Computed values

With r²SCAN+SOC, we obtain for Na2HgGeSe4 in I-42m, no. 121 a volume of 25 Å³ per atom.